First-principles data

| Formula | Case | Method | Harmonic wavenumber for a supercell of 64 lattice sites with single-k-point sampling [1/cm] |
|---|---|---|---|
| zinc-blende CdTe | hydrogen interstitial, charge -1, C2v symmetry, local vibrational mode: the 3rd highest of 3, a bend or wag of H across its bonds to Cd and Cd | HSE06 at r2SCAN's lattice | 556 |